{"compound": "elemental silicon-I", "system": "Au(Si)–N(Si) center, net spin 1 μB at charge +1 and 2 μB at charge 0", "method": "r2SCAN", "remark": "the spin is unsure; the carrier changes its orbital on the way; from an extrapolated curve; such barriers missed their lab check, and real ones can be far lower", "height of the crossing point above the initial-state minimum in the configuration coordinate diagram, electron capture at q = +1 [eV]": 1.22, "classical activation energy for hole capture at charge 0, from the CC diagram [eV]": 0.00}
{"compound": "monoclinic zirconium oxide", "space_group": "P21/c, #14", "system": "Sc(Zr), net spin 2 μB at charge +1 and 1 μB at charge 0, in a metastable form at charge 0", "method": "HSE06", "remark": "the same atoms are lower as another defect; the host also self-traps holes; from an extrapolated curve; such barriers missed their lab check, and real ones can be far lower", "classical activation energy for hole capture at charge 0, from the CC diagram [eV]": 0.11, "Eb (Marcus), hole capture, q = 0 [eV]": 0.10}